Calculated properties

At the r²SCAN level, an O atom (neighbours Ga at 1.82 Å (which has 4 O), In at 2.11 Å (5 O), In at 2.12 Å (4 O); 2.46 Å from the defect) at an O vacancy with one H 3.0 Å away (charge 0; as H on metal; the missing O was bonded to 1 In, 1 Ga and 1 Zn; the metals nearest to the vacant site are Zn at 1.7 Å, In at 2.1 Å, Ga at 2.5 Å, Zn at 3.2 Å and Zn at 3.5 Å) in amorphous InGaZnO$_4$ generated with a cooling rate of 270 K/ps (remark: not checked against measurements; a learned potential made the glass; this form is never the stable one in HSE06) shows a ¹⁷O Fermi contact term of -38.7 MHz, a smallest-magnitude principal value of the ¹⁷O hyperfine tensor of -28.1 MHz, a principal ¹⁷O HFCC (middle in magnitude) of -28.2 MHz and a largest-magnitude ¹⁷O A-tensor principal component of -59.8 MHz.